DFT results

## monoclinic (P21/c) ZrO2 with Tm on 6.25% of the cation sites and compensating vacancies on 1.56% of the O sites, stress-free, one quasi-random Zr30Tm2O63 cell
LDA results
ε_r^S (static, mean): 19.1
lowest principal clamped static permittivity ε^S: 15.8
middle eigenvalue of the static dielectric tensor at fixed strain: 19.9
maximum principal value of the clamped static dielectric tensor (constant strain): 21.5

## yttrium and hydrogen co-doped monoclinic HfO2 (P21/c) with cation-site and anion-site dopant fractions of 6.25% and 3.12% respectively, zero pressure, one Hf30Y2O62H2 SQS
HSE06 results
ε_r^S (static, mean): 16.6
lowest principal clamped static permittivity ε^S: 14.2
middle eigenvalue of the static dielectric tensor at fixed strain: 17.2
maximum principal value of the clamped static dielectric tensor (constant strain): 18.6